Computed values

crystal	case	theory	remark	¹⁷O HFC principal value Aii (lowest in magnitude) [MHz]	¹⁷O HFC principal value Aii (second largest in magnitude) [MHz]	¹⁷O HFC principal value Aii (greatest in magnitude) [MHz]	core contribution to the ¹⁷O Fermi contact term [MHz]
monoclinic HfO2	N–Nb complex (N_i–Nb_Hf), charge +1, spin 1/2, about C1 symmetry, nucleus: O with 3 Hf at 2.05 to 2.08 Å and 1 O at 2.36 Å, 3.17 Å from the atom with the most spin	HSE06 hybrid DFT	this charge is never the stable one	-3.98	-4.28	-21.8	4.79
alpha-Al2O3	La–C complex (La_Al–C_Al), charge 0, spin 1/2, about C1 symmetry, nucleus: O with 1 C at 1.42 Å and 3 Al at 1.90 to 2.11 Å, 1.42 Å from the atom with the most spin	HSE06 hybrid DFT	-	-25.2	-27.0	-58.3	6.14